Relaxed structures from a DFT study of an adatom of As on free-standing monolayer 2H-WSe2

They can include metastable forms and reference structures, such as a clean host or a free molecule. Learned potentials proposed many of the starting structures, and made any amorphous part.

A slab (AsSe72W36, charge +2, net moment 1 μB), relaxed in r2SCAN+rVV10:
109
Lattice="19.7951 0 0 -9.8975 17.143 0 0 0 19" pbc="T T F"
Se 3.299 1.903 7.121
Se 6.594 1.909 7.083
Se 9.899 1.906 7.058
Se 13.204 1.906 7.074
Se 16.501 1.898 7.11
Se -1.65 4.737 7.112
Se 1.655 4.739 7.12
Se 4.951 4.754 7.083
Se 8.25 4.762 7.056
Se 11.549 4.762 7.053
Se 14.848 4.755 7.075
Se -3.299 7.613 7.067
Se 0.001 7.598 7.084
Se 3.301 7.614 7.069
Se 6.601 7.619 7.058
Se 9.899 7.62 7.053
Se 13.196 7.618 7.057
Se -4.953 10.478 7.067
Se -1.653 10.474 7.065
Se 1.651 10.473 7.064
Se 4.955 10.48 7.065
Se 8.253 10.48 7.074
Se 11.543 10.48 7.076
Se -6.62 13.344 7.113
Se -3.317 13.343 7.085
Se -0.002 13.335 7.064
Se 3.31 13.339 7.074
Se 6.616 13.346 7.104
Se 9.895 13.34 7.11
Se -4.965 16.205 7.121
Se -1.652 16.194 7.069
Se 1.656 16.193 7.065
Se 4.969 16.198 7.103
Se 0.007 1.871 7.244
Se -8.273 16.212 7.244
Se 8.301 16.22 7.221
W 9.902 0.003 8.729
W 13.19 0.004 8.745
W 8.257 2.864 8.731
W 11.545 2.862 8.726
W 6.61 5.718 8.731
W 9.9 5.715 8.72
W 13.191 5.716 8.727
W 16.483 5.722 8.749
W -1.653 8.57 8.736
W 1.653 8.57 8.736
W 4.954 8.572 8.729
W 8.252 8.566 8.727
W 11.546 8.565 8.727
W 14.843 8.569 8.728
W -3.302 11.425 8.736
W 0 11.428 8.728
W 3.301 11.427 8.732
W 6.599 11.419 8.746
W 13.197 11.413 8.749
W -1.648 14.289 8.736
W 1.649 14.287 8.732
W 6.618 0.009 8.754
W 16.473 0.022 8.807
W 3.338 0.051 8.83
W 1.715 2.864 8.829
W 4.963 2.865 8.774
W 14.836 2.861 8.76
W 18.086 2.865 8.814
W 0.001 5.707 8.774
W 3.318 5.725 8.754
W 9.896 11.417 8.761
W 11.524 14.229 8.815
W -4.953 14.289 8.775
W 4.947 14.284 8.76
W 8.256 14.254 8.807
W 0.012 0.006 8.964
Se 6.636 1.917 10.419
Se 9.903 1.909 10.395
Se 13.17 1.911 10.41
Se -1.683 4.813 10.445
Se 1.686 4.821 10.449
Se 4.979 4.787 10.419
Se 8.262 4.769 10.395
Se 11.542 4.766 10.392
Se 14.823 4.779 10.411
Se -3.308 7.633 10.404
Se 0 7.636 10.412
Se 3.311 7.639 10.407
Se 6.605 7.621 10.395
Se 9.899 7.611 10.392
Se 13.193 7.616 10.394
Se 8.24 10.449 10.41
Se 11.551 10.446 10.412
Se -4.94 10.46 10.405
Se -1.647 10.477 10.399
Se 1.648 10.478 10.397
Se 4.943 10.468 10.402
Se -6.57 13.277 10.445
Se -3.283 13.323 10.412
Se 0.002 13.33 10.397
Se 3.285 13.324 10.406
Se 6.57 13.296 10.437
Se -4.879 16.191 10.45
Se -1.626 16.189 10.407
Se 1.64 16.189 10.402
Se 4.903 16.184 10.436
Se 3.364 1.942 10.506
Se 16.434 1.922 10.479
Se 0.001 2.129 10.524
Se 9.882 13.27 10.48
Se -8.053 16.077 10.525
Se 8.123 16.118 10.497
As 0.37 0.213 11.947

A slab (AsSe72W36, charge +2, net moment 1 μB), relaxed in r2SCAN+rVV10:
109
Lattice="19.7951 0 0 -9.8975 17.143 0 0 0 19" pbc="T T F"
Se 3.28 1.915 7.112
Se 6.595 1.905 7.069
Se 9.902 1.905 7.069
Se 13.217 1.915 7.112
Se 1.643 4.76 7.109
Se 4.944 4.762 7.077
Se 8.248 4.761 7.059
Se 11.553 4.762 7.077
Se 14.854 4.76 7.109
Se -3.296 7.597 7.103
Se -0.002 7.597 7.103
Se 3.298 7.611 7.076
Se 6.599 7.615 7.056
Se 9.898 7.615 7.056
Se 13.198 7.611 7.076
Se -4.948 10.468 7.067
Se -1.649 10.463 7.076
Se 1.649 10.468 7.067
Se 4.95 10.472 7.061
Se 8.248 10.471 7.058
Se 11.547 10.472 7.061
Se -6.602 13.331 7.07
Se -3.302 13.332 7.067
Se 0.003 13.332 7.067
Se 3.304 13.331 7.071
Se 6.605 13.331 7.083
Se 9.892 13.331 7.083
Se -8.268 16.194 7.119
Se -4.965 16.198 7.086
Se -1.649 16.192 7.068
Se 1.667 16.198 7.086
Se 4.97 16.194 7.12
Se 8.248 16.189 7.119
Se -0.031 1.913 7.24
Se 16.528 1.913 7.24
Se -1.649 4.7 7.218
W 6.6 0.002 8.738
W 9.897 0.002 8.738
W 4.963 2.862 8.75
W 8.248 2.859 8.731
W 11.534 2.862 8.75
W 6.603 5.716 8.73
W 9.893 5.716 8.73
W 1.658 8.573 8.747
W 4.955 8.569 8.729
W 8.248 8.566 8.723
W 11.541 8.569 8.73
W 14.839 8.573 8.747
W -3.301 11.426 8.734
W 0.002 11.426 8.734
W 3.301 11.421 8.732
W 6.601 11.415 8.733
W 9.896 11.415 8.733
W 13.196 11.421 8.732
W -4.951 14.281 8.738
W -1.649 14.285 8.732
W 1.652 14.281 8.738
W 3.294 0 8.774
W 13.203 0 8.774
W 1.687 2.903 8.813
W 14.81 2.903 8.813
W 0.032 5.721 8.805
W 3.308 5.719 8.761
W 13.188 5.719 8.761
W 16.465 5.721 8.805
W -1.649 8.571 8.76
W 4.948 14.262 8.755
W 8.248 14.267 8.773
W 11.549 14.262 8.755
W 6.625 17.081 8.826
W 9.872 17.081 8.826
W 18.146 2.841 8.959
Se 3.36 1.906 10.444
Se 6.615 1.904 10.407
Se 9.881 1.904 10.407
Se 13.137 1.906 10.444
Se 4.975 4.771 10.413
Se 8.248 4.764 10.397
Se 11.521 4.771 10.413
Se 3.318 7.636 10.412
Se 6.605 7.619 10.395
Se 9.891 7.619 10.395
Se 13.179 7.636 10.412
Se -3.316 7.659 10.437
Se 0.018 7.659 10.437
Se -4.952 10.483 10.404
Se -1.649 10.49 10.408
Se 1.654 10.483 10.404
Se 4.95 10.467 10.398
Se 8.248 10.459 10.398
Se 11.546 10.467 10.398
Se -6.586 13.312 10.409
Se -3.296 13.331 10.4
Se -0.002 13.331 10.4
Se 3.288 13.312 10.409
Se 6.591 13.293 10.42
Se 9.905 13.293 10.42
Se -8.215 16.128 10.449
Se 4.917 16.128 10.449
Se -4.933 16.18 10.413
Se -1.649 16.186 10.401
Se 1.635 16.18 10.413
Se 0.195 1.79 10.522
Se 16.302 1.79 10.522
Se 1.696 4.804 10.479
Se 14.801 4.804 10.479
Se -1.649 4.905 10.494
Se 8.248 16.114 10.503
As 18.146 2.436 11.944

A slab (AsSe72W36, charge +2, net moment 1 μB), relaxed in r2SCAN+rVV10:
109
Lattice="19.7951 0 0 -9.8975 17.143 0 0 0 19" pbc="T T F"
Se -0.004 1.911 6.689
Se 3.303 1.911 6.689
Se 6.6 1.908 6.694
Se 9.9 1.905 6.686
Se 13.194 1.905 6.686
Se 16.495 1.908 6.694
Se -1.654 4.762 6.689
Se 1.65 4.76 6.698
Se 4.953 4.762 6.689
Se 8.247 4.762 6.684
Se 11.547 4.765 6.683
Se 14.847 4.762 6.685
Se -3.299 7.622 6.686
Se 0.002 7.617 6.686
Se 3.297 7.618 6.686
Se 6.599 7.622 6.686
Se 9.9 7.617 6.685
Se 13.194 7.618 6.685
Se -4.948 10.473 6.69
Se -1.653 10.476 6.686
Se 1.65 10.479 6.686
Se 4.952 10.476 6.686
Se 8.247 10.474 6.69
Se 11.547 10.477 6.691
Se -6.597 13.324 6.69
Se -3.303 13.339 6.695
Se 0.001 13.334 6.687
Se 3.299 13.334 6.688
Se 6.602 13.339 6.695
Se 9.896 13.324 6.691
Se -4.939 16.191 6.691
Se -1.649 16.192 6.688
Se 1.65 16.194 6.685
Se 4.949 16.191 6.688
Se 8.238 16.192 6.692
Se -8.248 16.193 6.751
W 3.354 0.032 8.368
W 6.606 0.002 8.362
W 9.897 0 8.354
W 13.198 0 8.354
W 16.487 0.002 8.362
W 19.741 0.032 8.368
W -1.648 2.862 8.362
W 1.649 2.85 8.366
W 4.947 2.862 8.362
W 8.255 2.86 8.355
W 11.547 2.863 8.352
W 14.84 2.86 8.355
W -3.303 5.719 8.354
W -0.007 5.715 8.357
W 3.307 5.715 8.357
W 6.602 5.719 8.354
W 9.896 5.712 8.352
W 13.199 5.712 8.352
W -1.647 8.571 8.354
W 1.649 8.575 8.353
W 4.946 8.57 8.354
W 8.251 8.566 8.354
W 11.547 8.572 8.355
W 14.844 8.566 8.354
W -6.594 11.423 8.362
W -3.299 11.43 8.357
W -0.003 11.426 8.353
W 3.303 11.427 8.353
W 6.598 11.43 8.357
W 9.894 11.422 8.362
W 11.547 14.228 8.368
W -4.958 14.287 8.366
W -1.646 14.289 8.357
W 1.649 14.292 8.354
W 4.945 14.288 8.357
W 8.256 14.287 8.366
Se -8.247 16.193 9.938
Se -0.009 1.926 10.042
Se 3.308 1.926 10.042
Se 6.608 1.913 10.025
Se 9.903 1.906 10.021
Se 13.191 1.906 10.021
Se 16.487 1.913 10.025
Se -1.658 4.77 10.025
Se 1.65 4.77 10.022
Se 4.957 4.77 10.025
Se 8.249 4.764 10.022
Se 11.547 4.765 10.02
Se 14.845 4.764 10.022
Se -3.299 7.622 10.021
Se 0.002 7.621 10.022
Se 3.297 7.621 10.022
Se 6.598 7.622 10.021
Se 9.899 7.614 10.021
Se 13.195 7.615 10.021
Se -4.943 10.466 10.024
Se -1.65 10.475 10.022
Se 1.65 10.479 10.02
Se 4.949 10.474 10.022
Se 8.242 10.467 10.024
Se 11.547 10.468 10.027
Se -6.587 13.312 10.041
Se -3.294 13.334 10.024
Se 0.004 13.332 10.021
Se 3.295 13.332 10.021
Se 6.594 13.334 10.025
Se 9.886 13.312 10.04
Se -4.923 16.188 10.039
Se -1.641 16.191 10.026
Se 1.65 16.194 10.022
Se 4.94 16.19 10.027
Se 8.222 16.189 10.039
As -8.244 16.201 12.317

A slab (AsSe72W36, net moment 1 μB), relaxed in r2SCAN+rVV10:
109
Lattice="19.7951 0 0 -9.8975 17.143 0 0 0 19" pbc="T T F"
Se -0.003 1.916 6.709
Se 3.304 1.919 6.706
Se 6.6 1.905 6.723
Se 9.9 1.905 6.722
Se 13.197 1.905 6.722
Se 16.496 1.905 6.724
Se -1.65 4.766 6.723
Se 1.65 4.761 6.728
Se 4.951 4.766 6.723
Se 8.249 4.763 6.722
Se 11.548 4.762 6.724
Se 14.847 4.763 6.723
Se -3.298 7.621 6.727
Se 0 7.62 6.727
Se 3.299 7.62 6.727
Se 6.597 7.619 6.727
Se 9.898 7.618 6.724
Se 13.198 7.619 6.724
Se -4.946 10.474 6.725
Se -1.649 10.477 6.728
Se 1.649 10.476 6.73
Se 4.947 10.476 6.727
Se 8.245 10.473 6.724
Se 11.547 10.477 6.728
Se -6.594 13.327 6.716
Se -3.301 13.333 6.73
Se 0 13.332 6.726
Se 3.299 13.332 6.726
Se 6.599 13.332 6.729
Se 9.892 13.325 6.715
Se -4.935 16.185 6.702
Se -1.645 16.189 6.722
Se 1.651 16.189 6.725
Se 4.946 16.189 6.723
Se 8.235 16.185 6.704
Se -8.247 16.186 6.751
W 3.347 0.019 8.367
W 9.898 0.001 8.388
W 13.198 0.001 8.389
W 19.75 0.016 8.369
W 1.651 2.847 8.384
W -1.646 2.86 8.386
W 4.947 2.86 8.384
W 8.251 2.858 8.387
W 11.548 2.856 8.388
W 14.846 2.858 8.388
W -3.299 5.714 8.39
W -0.002 5.715 8.391
W 3.302 5.714 8.39
W 6.6 5.713 8.389
W 9.898 5.714 8.389
W 13.198 5.715 8.389
W -4.949 8.572 8.391
W -1.648 8.573 8.393
W 1.65 8.57 8.393
W 4.948 8.571 8.392
W 8.249 8.57 8.39
W 11.547 8.569 8.39
W -6.591 11.43 8.389
W -3.301 11.426 8.393
W -0.001 11.43 8.394
W 3.3 11.429 8.393
W 6.599 11.424 8.392
W 9.889 11.429 8.389
W 11.545 14.242 8.388
W -4.957 14.295 8.388
W -1.648 14.288 8.39
W 1.65 14.285 8.391
W 4.947 14.287 8.39
W 8.255 14.293 8.389
W -3.3 17.136 8.383
W 6.601 17.137 8.385
Se 6.599 1.903 10.048
Se 16.498 1.904 10.049
Se 1.651 4.755 10.05
Se -8.246 16.198 9.987
Se -0.004 1.903 10.054
Se 3.306 1.901 10.054
Se 9.898 1.905 10.053
Se 13.198 1.905 10.054
Se -1.65 4.761 10.055
Se 4.951 4.761 10.054
Se 8.249 4.76 10.054
Se 11.548 4.761 10.053
Se 14.847 4.761 10.054
Se -3.299 7.618 10.056
Se 0 7.618 10.058
Se 3.299 7.617 10.058
Se 6.599 7.617 10.055
Se 9.898 7.617 10.055
Se 13.196 7.618 10.055
Se -4.948 10.474 10.058
Se -1.65 10.477 10.059
Se 1.649 10.476 10.058
Se 4.949 10.476 10.058
Se 8.246 10.473 10.058
Se 11.546 10.476 10.051
Se -6.595 13.327 10.062
Se -3.304 13.339 10.052
Se -0.001 13.335 10.058
Se 3.3 13.334 10.057
Se 6.602 13.336 10.052
Se 9.893 13.326 10.062
Se -4.951 16.196 10.058
Se -1.65 16.193 10.053
Se 1.65 16.192 10.054
Se 4.95 16.192 10.053
Se 8.249 16.192 10.06
As -8.256 16.114 12.298

A slab (AsSe72W36, charge +1, net moment 2 μB), relaxed in r2SCAN+rVV10:
109
Lattice="19.7951 0 0 -9.8975 17.143 0 0 0 19" pbc="T T F"
Se -0.007 1.914 6.702
Se 3.306 1.914 6.702
Se 6.602 1.906 6.708
Se 9.899 1.906 6.702
Se 13.196 1.906 6.702
Se 16.493 1.906 6.708
Se -1.653 4.764 6.705
Se 1.65 4.759 6.712
Se 4.952 4.764 6.705
Se 8.25 4.762 6.702
Se 11.547 4.762 6.701
Se 14.845 4.762 6.702
Se -3.299 7.619 6.703
Se 0 7.618 6.704
Se 3.3 7.618 6.704
Se 6.599 7.619 6.703
Se 9.898 7.617 6.702
Se 13.197 7.617 6.702
Se -4.948 10.472 6.705
Se -1.65 10.476 6.704
Se 1.65 10.476 6.704
Se 4.95 10.476 6.704
Se 8.248 10.472 6.705
Se 11.548 10.473 6.708
Se -6.593 13.323 6.702
Se -3.301 13.335 6.712
Se 0 13.334 6.704
Se 3.3 13.334 6.704
Se 6.601 13.335 6.712
Se 9.893 13.323 6.702
Se -4.937 16.192 6.702
Se -1.645 16.192 6.705
Se 1.65 16.191 6.703
Se 4.945 16.192 6.705
Se 8.236 16.192 6.702
Se -8.248 16.191 6.76
W 3.354 0.031 8.376
W 6.606 -0.001 8.375
W 9.9 0.003 8.369
W 13.195 0.003 8.369
W 16.489 -0.001 8.375
W 19.741 0.031 8.375
W 1.65 2.849 8.378
W -1.653 2.864 8.375
W 4.952 2.864 8.375
W 8.253 2.86 8.37
W 11.547 2.858 8.368
W 14.842 2.86 8.37
W -0.004 5.715 8.372
W 3.303 5.715 8.372
W 6.602 5.715 8.37
W 9.899 5.714 8.368
W 13.196 5.714 8.368
W 16.493 5.715 8.369
W -1.65 8.571 8.369
W 1.65 8.57 8.369
W 4.949 8.571 8.369
W 8.25 8.568 8.37
W 11.547 8.566 8.37
W 14.845 8.568 8.37
W -6.594 11.422 8.375
W -3.3 11.425 8.372
W 0 11.429 8.369
W 3.3 11.429 8.369
W 6.6 11.425 8.372
W 9.894 11.422 8.375
W 11.547 14.223 8.376
W -4.956 14.29 8.378
W -1.646 14.288 8.372
W 1.65 14.286 8.369
W 4.946 14.289 8.372
W 8.256 14.29 8.378
Se -8.248 16.191 9.936
Se 3.311 1.925 10.05
Se 6.608 1.91 10.037
Se 9.901 1.907 10.036
Se 13.194 1.907 10.036
Se 16.487 1.91 10.037
Se -1.655 4.77 10.038
Se 1.65 4.765 10.036
Se 4.955 4.77 10.039
Se 8.252 4.764 10.036
Se 11.547 4.762 10.034
Se 14.843 4.764 10.036
Se -3.299 7.619 10.035
Se 0 7.621 10.036
Se 3.3 7.621 10.036
Se 6.599 7.619 10.035
Se 9.898 7.615 10.036
Se 13.197 7.615 10.036
Se -4.944 10.467 10.038
Se -1.648 10.475 10.036
Se 1.65 10.476 10.034
Se 4.948 10.475 10.036
Se 8.244 10.467 10.038
Se 11.547 10.465 10.038
Se -6.586 13.313 10.05
Se -3.296 13.331 10.035
Se 0.002 13.333 10.036
Se 3.298 13.333 10.036
Se 6.596 13.332 10.035
Se -4.925 16.19 10.05
Se -1.639 16.191 10.038
Se 1.65 16.191 10.035
Se 4.939 16.191 10.038
Se -0.011 1.925 10.05
Se 9.886 13.313 10.05
Se 8.225 16.19 10.05
As -8.246 16.191 12.299

A slab (AsSe72W36, charge +1), relaxed in r2SCAN+rVV10:
109
Lattice="19.7951 0 0 -9.8975 17.143 0 0 0 19" pbc="T T F"
Se 3.312 1.912 6.903
Se 6.61 1.901 6.897
Se 9.908 1.905 6.896
Se 13.205 1.912 6.909
Se 16.501 1.918 6.927
Se 1.644 4.762 6.932
Se 4.953 4.773 6.897
Se 8.26 4.768 6.893
Se 11.56 4.769 6.909
Se 14.855 4.766 6.935
Se -3.3 7.614 6.945
Se -0.01 7.603 6.941
Se 3.294 7.62 6.909
Se 6.604 7.627 6.896
Se 9.91 7.625 6.909
Se 13.204 7.623 6.931
Se -4.953 10.477 6.945
Se -1.661 10.469 6.935
Se 1.638 10.469 6.913
Se 4.947 10.476 6.898
Se 8.259 10.479 6.908
Se 11.555 10.481 6.935
Se -3.318 13.331 6.941
Se -0.012 13.327 6.913
Se 3.293 13.329 6.896
Se 6.602 13.33 6.9
Se 9.912 13.33 6.926
Se -4.95 16.185 6.932
Se -1.651 16.184 6.909
Se 1.649 16.189 6.898
Se 4.948 16.195 6.9
Se 8.252 16.192 6.903
Se 0 1.908 6.978
Se -1.656 4.743 6.96
Se -6.617 13.337 6.959
Se -8.245 16.188 6.978
W 3.329 0.048 8.599
W 6.608 0.004 8.578
W 9.901 0.001 8.565
W 13.194 0.001 8.566
W 16.495 0 8.574
W 18.113 2.843 8.631
W 1.707 2.859 8.599
W 4.972 2.869 8.563
W 8.259 2.862 8.558
W 11.55 2.86 8.569
W 14.842 2.855 8.595
W 0.001 5.7 8.615
W 3.308 5.719 8.578
W 6.609 5.72 8.558
W 9.903 5.717 8.568
W 13.197 5.715 8.592
W 16.493 5.713 8.616
W -1.652 8.568 8.607
W 1.651 8.568 8.585
W 4.952 8.572 8.565
W 8.252 8.571 8.569
W 11.548 8.571 8.592
W 14.845 8.57 8.608
W -3.303 11.427 8.607
W -0.002 11.427 8.586
W 3.298 11.427 8.566
W 6.598 11.425 8.566
W 9.894 11.425 8.595
W 13.195 11.425 8.616
W -4.96 14.293 8.615
W -1.651 14.287 8.585
W 1.648 14.285 8.566
W 4.945 14.283 8.56
W 8.248 14.284 8.574
W 11.518 14.264 8.631
W 9.859 17.12 8.6
Se 6.621 1.918 10.232
Se 9.9 1.907 10.23
Se 13.182 1.897 10.242
Se 4.972 4.773 10.232
Se 8.253 4.764 10.227
Se 11.54 4.758 10.243
Se 3.312 7.625 10.242
Se 6.602 7.619 10.23
Se 9.891 7.613 10.243
Se 1.656 10.479 10.244
Se 4.948 10.476 10.231
Se 8.234 10.466 10.242
Se 0.006 13.337 10.244
Se 3.299 13.332 10.229
Se 6.587 13.328 10.23
Se -1.638 16.198 10.242
Se 1.65 16.189 10.231
Se 4.939 16.183 10.23
Se 8.214 16.171 10.245
Se 0.064 1.908 10.289
Se 3.36 1.939 10.26
Se 16.464 1.883 10.273
Se -1.658 4.764 10.285
Se 1.679 4.772 10.264
Se 14.833 4.757 10.268
Se -3.302 7.622 10.277
Se 0.009 7.62 10.266
Se 13.189 7.614 10.265
Se -4.947 10.472 10.277
Se -1.643 10.48 10.266
Se 11.537 10.467 10.268
Se -6.6 13.324 10.284
Se -3.294 13.34 10.266
Se 9.863 13.315 10.273
Se -8.213 16.243 10.29
Se -4.925 16.21 10.264
As 0.842 0.484 12.107

A slab (AsSe72W36, charge +1, net moment 2 μB), relaxed in HSE06:
109
Lattice="19.7233 0 0 -9.8616 17.0809 0 0 0 19" pbc="T T F"
Se -0.006 1.905 6.698
Se 3.294 1.905 6.698
Se 6.576 1.899 6.699
Se 9.863 1.899 6.691
Se 13.148 1.899 6.691
Se 16.434 1.899 6.699
Se -1.646 4.747 6.695
Se 1.644 4.741 6.703
Se 4.934 4.747 6.695
Se 8.22 4.745 6.691
Se 11.505 4.745 6.69
Se 14.791 4.745 6.691
Se -3.287 7.591 6.692
Se 0 7.59 6.692
Se 3.288 7.59 6.692
Se 6.575 7.591 6.692
Se 9.862 7.59 6.691
Se 13.149 7.59 6.691
Se -4.93 10.435 6.694
Se -1.644 10.438 6.692
Se 1.644 10.438 6.692
Se 4.932 10.439 6.692
Se 8.218 10.435 6.695
Se 11.506 10.436 6.699
Se -6.571 13.276 6.698
Se -3.29 13.287 6.702
Se 0 13.285 6.692
Se 3.288 13.286 6.692
Se 6.578 13.287 6.702
Se 9.859 13.276 6.698
Se -4.921 16.134 6.698
Se -1.64 16.133 6.694
Se 1.644 16.132 6.692
Se 4.928 16.133 6.695
Se 8.209 16.134 6.698
Se -8.218 16.132 6.758
W 3.339 0.03 8.371
W 6.583 -0.001 8.363
W 9.864 0.002 8.355
W 13.147 0.002 8.355
W 16.428 -0.001 8.363
W 19.672 0.03 8.371
W 1.644 2.84 8.367
W 8.223 2.849 8.356
W 11.505 2.847 8.353
W 14.788 2.849 8.356
W -1.647 2.855 8.363
W 4.934 2.854 8.363
W -0.003 5.695 8.358
W 3.291 5.695 8.358
W 6.578 5.694 8.355
W 9.862 5.693 8.353
W 13.149 5.693 8.353
W 16.433 5.694 8.355
W -1.643 8.54 8.354
W 1.644 8.54 8.354
W 4.931 8.54 8.355
W 8.219 8.537 8.355
W 11.506 8.535 8.356
W 14.792 8.537 8.355
W -6.569 11.38 8.363
W -3.287 11.383 8.358
W 0 11.387 8.354
W 3.288 11.387 8.354
W 6.575 11.383 8.358
W 9.857 11.38 8.363
W -4.936 14.237 8.367
W -1.64 14.236 8.358
W 1.644 14.234 8.354
W 4.928 14.236 8.358
W 8.224 14.237 8.367
W 11.506 14.174 8.371
Se -8.218 16.132 9.933
Se -0.012 1.922 10.036
Se 3.3 1.922 10.036
Se 6.585 1.904 10.021
Se 9.866 1.9 10.018
Se 13.145 1.9 10.018
Se 16.426 1.904 10.021
Se 8.222 4.747 10.018
Se 11.505 4.745 10.015
Se 14.789 4.747 10.018
Se -1.65 4.755 10.022
Se 1.644 4.751 10.02
Se 4.937 4.755 10.022
Se -3.287 7.591 10.017
Se 0 7.594 10.018
Se 3.288 7.594 10.018
Se 6.575 7.591 10.017
Se 9.862 7.587 10.018
Se 13.149 7.587 10.018
Se -4.925 10.428 10.022
Se -1.641 10.437 10.018
Se 1.644 10.438 10.016
Se 4.929 10.437 10.018
Se 8.213 10.428 10.022
Se 11.506 10.426 10.021
Se -6.559 13.262 10.036
Se -3.281 13.282 10.019
Se 0.003 13.284 10.018
Se 3.285 13.284 10.018
Se 6.569 13.282 10.02
Se 9.847 13.262 10.036
Se -4.903 16.13 10.036
Se -1.631 16.132 10.021
Se 1.644 16.132 10.017
Se 4.919 16.132 10.022
Se 8.191 16.13 10.036
As -8.22 16.134 12.31

A slab (AsSe72W36, net moment 1 μB), relaxed in HSE06:
109
Lattice="19.7233 0 0 -9.8616 17.0809 0 0 0 19" pbc="T T F"
Se -0.003 1.909 6.699
Se 3.291 1.909 6.7
Se 6.574 1.897 6.712
Se 9.862 1.897 6.71
Se 13.148 1.897 6.71
Se 16.436 1.897 6.711
Se -1.645 4.748 6.71
Se 1.644 4.744 6.715
Se 4.932 4.748 6.71
Se 8.218 4.745 6.71
Se 11.505 4.744 6.711
Se 14.792 4.745 6.71
Se -3.287 7.592 6.713
Se 0 7.592 6.713
Se 3.287 7.592 6.713
Se 6.574 7.592 6.713
Se 9.861 7.591 6.711
Se 13.149 7.591 6.711
Se -4.929 10.436 6.712
Se -1.643 10.438 6.714
Se 1.644 10.438 6.715
Se 4.931 10.438 6.714
Se 8.216 10.436 6.712
Se 11.505 10.439 6.715
Se -6.571 13.28 6.707
Se -3.289 13.285 6.717
Se 0 13.284 6.713
Se 3.287 13.284 6.713
Se 6.576 13.285 6.717
Se 9.858 13.279 6.707
Se -8.218 16.128 6.74
Se -4.919 16.127 6.695
Se -1.641 16.13 6.711
Se 1.643 16.13 6.712
Se 4.928 16.13 6.711
Se 8.206 16.127 6.695
W 3.329 0.015 8.359
W 9.862 0 8.372
W 13.149 0 8.372
W 19.682 0.016 8.358
W -1.642 2.85 8.371
W 1.643 2.838 8.37
W 8.219 2.847 8.371
W 11.505 2.846 8.371
W 14.791 2.847 8.371
W 4.929 2.85 8.371
W -3.288 5.693 8.373
W -0.002 5.694 8.374
W 3.289 5.694 8.374
W 6.575 5.693 8.373
W 9.861 5.693 8.372
W 13.149 5.693 8.372
W -4.931 8.54 8.373
W -1.643 8.54 8.375
W 1.644 8.539 8.375
W 4.93 8.541 8.375
W 8.219 8.54 8.374
W 11.505 8.538 8.373
W -6.568 11.388 8.374
W -3.288 11.384 8.375
W -0.001 11.387 8.375
W 3.288 11.387 8.376
W 6.575 11.384 8.376
W 9.855 11.387 8.374
W -4.937 14.241 8.375
W -1.642 14.235 8.374
W 1.644 14.233 8.374
W 4.929 14.235 8.374
W 8.224 14.241 8.375
W 11.505 14.197 8.377
W -3.289 17.074 8.37
W 6.576 17.075 8.37
Se -0.006 1.898 10.036
Se 3.293 1.898 10.036
Se 6.574 1.896 10.03
Se 9.862 1.898 10.034
Se 13.149 1.898 10.034
Se 16.436 1.897 10.03
Se -1.645 4.745 10.035
Se 1.643 4.74 10.031
Se 4.932 4.745 10.035
Se 8.219 4.743 10.034
Se 11.505 4.744 10.033
Se 14.792 4.743 10.034
Se -3.288 7.59 10.035
Se 0 7.59 10.037
Se 3.287 7.591 10.037
Se 6.575 7.59 10.035
Se 9.862 7.59 10.035
Se 13.148 7.59 10.035
Se -4.929 10.435 10.038
Se -1.644 10.438 10.037
Se 1.644 10.438 10.036
Se 4.931 10.438 10.038
Se 8.217 10.435 10.038
Se 11.505 10.437 10.032
Se -6.569 13.278 10.044
Se -3.29 13.287 10.033
Se 0 13.285 10.037
Se 3.287 13.285 10.037
Se 6.577 13.288 10.033
Se 9.856 13.277 10.044
Se -8.218 16.141 9.978
Se -4.931 16.135 10.042
Se -1.643 16.133 10.034
Se 1.643 16.132 10.034
Se 4.931 16.133 10.034
Se 8.218 16.136 10.042
As -8.213 16.063 12.305
